{"formula": "Al3PAs2", "sg": "C2, monoclinic", "case": "(1 0 0)-oriented surface, thickness t = 17.8 Å", "xc": "PBEsol", "EA [eV]": 4.57}